Be3Mo2N6W [P63cm] / HSE06 / calculated VBM–CBM gap 1.58 eV